## isolated neutral He–Hg diatomic system, lowest state identified, spin-unrestricted SCF
scalar-relativistic r²SCAN results
expectation value of S² (2.4 Å apart): 0.00
expectation value of S² (2.6 Å apart): 0.00
expectation value of S² (2.8 Å apart): 0.00
expectation value of S² (3 Å apart): 0.00